{"formula": "LaGeI", "sg": "P-3m1", "xc": "HSE06+D3(BJ)", "density of states within about 0.4 eV of the Fermi level [states/eV per atom]": 0.243}
{"formula": "LaPS", "sg": "Pnma", "case": "Si dopant on a P site, 1 in 8", "xc": "PBEsol+D3", "remark": "doubtful", "net spin moment of the cell [μB]": 0.247, "largest spin moment on one atom [μB]": 0.080}
{"formula": "TaNb3Co8", "sg": "P3m1", "case": "neutral Co-on-Nb antisite (next to 12 Co, 3 Nb and 1 Ta), 36-atom cell", "xc": "MS-PBEl", "density of states within about 0.4 eV of the Fermi level [states/eV per atom]": 1.190, "spin polarisation near the Fermi level [%]": -8.94, "net spin moment of the cell [μB]": 33.38, "largest spin moment on one atom [μB]": 1.632}
{"formula": "Sc4Bi2O", "sg": "I4/mmm", "case": "(100) surface, 10.7 Å film", "xc": "HSE", "work function [eV]": 3.33}
{"formula": "W8Cr", "sg": "I4/mmm", "case": "(100) surface, 9.4 Å film", "xc": "r²SCAN", "theoretical band gap [eV]": 0.00}
{"formula": "W-Pt-Zn compound WPt6Zn", "sg": "P4/mmm", "case": "neutral Pt-on-Zn antisite defect, 32-atom cell, from the pure elements", "xc": "r²SCAN", "formation energy [eV]": 1.67}
{"formula": "Sr2YAsO6", "sg": "R-3", "case": "neutral vacancy on the Sr sublattice, 30-atom cell", "xc": "r²SCAN", "mean outward shift of the defect site's first shell of neighbours [Å]": 0.044, "largest shift of a host atom [Å]": 0.116}
{"formula": "Pb4SnSeTe4", "sg": "I4mm", "xc": "PET-OMat-S (machine-learned potential)", "lowest optical phonon at the zone centre (negative if imaginary) [cm⁻¹]": -38.76}